First-principles data

Within r2SCAN, Ba5TlZn5 in P-6m2 is found to have a formation energy of -0.3 eV/atom.

Within a learned potential, on a structure that the potential relaxed and DFT didn't, FeO3Tc in R3c is found to have a volume by a learned potential, on a structure that it relaxed and DFT didn't of 10.54 Å³ per atom, a formation energy by a learned potential, on a structure that it relaxed and DFT didn't of -1.460 eV per atom and an energy above rivals by a learned potential, on a structure that it relaxed and DFT didn't of 111 meV per atom.